Simulation summary

- rhombohedral silver antimony telluride (R-3m), (11-20) surface, slab thickness = 8.6 Å: GGA-PBE DOS within ~0.2 eV of EF 0.174 states/eV per atom
- InBi, (100) film, about 12 Å thick, with Sb for the outermost Bi: DFT-LDA (remark: doubtful) DOS within ~0.2 eV of EF 0.385 states/eV per atom
- C49 zirconium disilicide, (001) surface, slab thickness = 3.7 Å: DFT-LDA DOS within ~0.2 eV of EF 0.578 states/eV per atom
- 3R-calcium disilicide, (10-11) surface, slab thickness = 16.1 Å: GGA-PBEsol DOS within ~0.2 eV of EF 0.349 states/eV per atom
- AgCuSn, (001) film, about 13 Å thick, with In for the outermost Sn: GGA-PBEsol DOS within ~0.2 eV of EF 0.439 states/eV per atom
- trigonal silicon ditelluride (P-3m1), isolated sheet, 2-layer: LDA (VWN) DOS within ~0.2 eV of EF 0.485 states/eV per atom
- NbW2 (Fmmm), (010) surface, 9.1 Å film: GGA-PBE DOS within ~0.2 eV of EF 0.834 states/eV per atom
- W4Mo (Fmmm), (010) surface, 6.7 Å film: GGA-PBE DOS within ~0.2 eV of EF 0.922 states/eV per atom
- NiPt (R-3m), (11-20) surface, 8.0 Å film: DFT-LDA DOS within ~0.2 eV of EF 1.807 states/eV per atom, spin polarization P close to the Fermi level -55.57 %, largest local spin magnetic moment μ_spin 0.890 μB
- orthorhombic PtNiSi2 (platinum nickel silicide) (Pmc21), (010) surface, slab thickness = 5.9 Å: r²SCAN+SOC DOS within ~0.2 eV of EF 0.612 states/eV per atom
- 1T-titanium diselenide (P-3m1), isolated sheet, layer count 1: r²SCAN+rVV10 DOS within ~0.2 eV of EF 0.255 states/eV per atom
- fcc copper, (110) surface, slab thickness = 6.3 Å: GGA-PBEsol DOS within ~0.2 eV of EF 0.282 states/eV per atom